DFT results

When LaCo9In2 [P4/mbm] is calculated with GGA-PBE, the length of lattice vector a is 8.334 Å and the lattice parameter c is 4.888 Å.
We ran GGA-PBE on Au7In3Sn2Bi3 [P3m1] and found that its length of lattice vector a is 4.625 Å, its lattice parameter c is 20.46 Å, its ρ is 11.33 g/cm3 and its nearest-neighbor distance averaged over all atoms is 2.898 Å.
When PbMg3S4 [R3m] (pressure: 6 GPa) is calculated with GGA-PBEsol, the length of lattice vector a is 3.894 Å, the lattice parameter c is 41.42 Å, the ρ is 3.740 g/cm3, the nearest-neighbor distance averaged over all atoms is 2.414 Å, the distance from magnesium to the closest atom in its first coordination shell is 2.364 Å and the longest Mg–neighbour distance in the first coordination sphere is 2.399 Å.
When wurtzite Si0.5Ge0.5 [P6_3mc] (biaxial ε_∥ = +3.6%, (0001) plane) is calculated with r²SCAN, the length of lattice vector a is 4.044 Å, the lattice parameter c is 6.402 Å, the ρ is 3.689 g/cm3, the nearest-neighbor distance averaged over all atoms is 2.425 Å, the distance from silicon to the closest atom in its first coordination shell is 2.425 Å and the longest Si–neighbour distance in the first coordination sphere is 2.460 Å.
When Co5Pd [Cm] (spin-unpolarized) is calculated with GGA-PBEsol, the length of lattice vector a is 9.151 Å, the unit cell dimension b is 2.499 Å, the lattice parameter c is 5.863 Å, the ρ is 10.30 g/cm3 and the nearest-neighbor distance averaged over all atoms is 2.389 Å.
We ran GGA-PBEsol on Ca2Sc2CAs2 [P-6m2] and found that its length of lattice vector a is 3.962 Å, its lattice parameter c is 11.67 Å, its ρ is 3.473 g/cm3, its nearest-neighbor distance averaged over all atoms is 2.571 Å, its distance from carbon to the closest atom in its first coordination shell is 2.288 Å and its longest C–neighbour distance in the first coordination sphere is 2.529 Å.
When ordered Sn0.5Si0.5O2 [Cmmm] (biaxial ε_∥ = +0.8%, (100) plane) is calculated with GGA-PBE, the length of lattice vector a is 6.303 Å, the unit cell dimension b is 6.559 Å, the lattice parameter c is 3.004 Å, the ρ is 5.636 g/cm3, the nearest-neighbor distance averaged over all atoms is 1.858 Å and the distance from tin to the closest atom in its first coordination shell is 2.040 Å.
When a free-standing 2D crystal of iron(II) sulfide is calculated with GGA-PBEsol, the length of lattice vector a is 3.554 Å, the nearest-neighbor distance averaged over all atoms is 2.156 Å and the distance between the outermost atomic planes is 2.442 Å.